Computed values

With r2SCAN meta-GGA, we obtain for body-centered cubic rubidium (at 1.5 GPa) an electronic DOS in a window of about ±0.2 eV centered on the Fermi energy of 0.804 states/eV per atom, an average Fermi velocity of 7.526 10⁵ m/s, a direction-averaged Drude plasma frequency of 4.152 eV and a mean ρ0 × λ over crystal directions of 21.55 10⁻¹⁶ Ω m². In experiments on Rb (Im-3m) at ambient pressure, the plasma energy is 3.65 eV (from optical plasma edge, core polarisation neglected).
Calculations on ordered AlP₀.₅Sb₀.₅ [R3m] (on the lattice of Al2PAs) with DFT-LDA yield an electronic DOS in a window of about ±0.2 eV centered on the Fermi energy of 0.070 states/eV per atom.